Simulation summary

According to r2SCAN+rVV10, the 121Sb Mössbauer spectrum of La4Zn3Sb8 (space group I-42m) has a mean IS (vs. InSb) of -0.06 mm/s. According to r2SCAN meta-GGA, BaLaRh4 (space group F-43m) has a reflectance at 450 nm of 47 %, a reflectance at 550 nm of 52 %, a reflectance at 633 nm of 66 % and a reflectance at 650 nm of 68 %. According to r2SCAN meta-GGA, Ti2Mo3Si4 (space group Pnma) has a number of electrons in occupied 3d states per Ti atom of 2.9, a centre of gravity of the occupied Ti 3d states with respect to the Fermi energy of -2.29 eV, a number of electrons in occupied 4d states per Mo atom of 5.6, a centre of gravity of the occupied Mo 4d states with respect to the Fermi energy of -3.07 eV, a number of electrons in occupied 3p states per Si atom of 2.8 and a centre of gravity of the occupied Si 3p states with respect to the Fermi energy of -4.17 eV. According to r2SCAN shifted to the HSE06 gap, Na$_{3}$Y$_{2}$AcS$_{6}$ (space group C2/m) has a photon energy hν at the 1 per micron onset of direct absorption of 3.90 eV, a calculated E$_{onset}$ − E$_{g}$ of 0.47 eV, a photon energy hν at the 10 per micron onset of direct absorption of 4.09 eV, an α$_{dir}$(589 nm) of 0.00 per μm and an ideal solar conversion efficiency of a 0.5 micron thick PV cell without phonon-assisted absorption of 0.2 %.